Calculated properties

NiSnO3 (R-3, no. 148) by r²SCAN+U+rVV10 => energy of formation -1.63 eV/atom
Y3AmGe3 (R3c) by r2SCAN => energy of formation -0.89 eV/atom
GaThO (R-3m) by PBEsol => energy of formation -2.02 eV/atom
BiO(NO3) (Cmme, no. 67) by optB86b-vdW => energy of formation -0.73 eV/atom
Cs2LiGaAs2 (Ibam) by HSE06+D3 => energy of formation -0.71 eV/atom
D022 TaGa3 by r²SCAN+rVV10 => energy of formation -0.23 eV/atom
Tl4MnRu3O14 (R-3m, no. 166) by r2SCAN => energy of formation -1.15 eV/atom
La8O8NS2F (P2/m) by r2SCAN => energy of formation -3.40 eV/atom
K2TlIn9Ga6O24 (P-3m1, no. 164) by r2SCAN => energy of formation -1.86 eV/atom
WB2 (R-3m, no. 166), spin-unpolarized by r2SCAN => energy of formation -0.34 eV/atom
Mg4HgV3P16O48 (P-1, no. 2) by r²SCAN+U => energy of formation -2.50 eV/atom
ScZrFe2RuAl (Cmc21, no. 36) by r2SCAN => energy of formation -0.43 eV/atom
TaMoS3 (P21/m, no. 11) by r2SCAN => energy of formation -0.97 eV/atom
LuYO3 (P63/mmc, no. 194) by r²SCAN+rVV10 => energy of formation -3.84 eV/atom
LiGeSi2As3 (C2/m, no. 12) by r²SCAN+rVV10 => energy of formation -0.22 eV/atom
Li2AgAuO2 (Fmmm) by HSEsol => energy of formation -1.03 eV/atom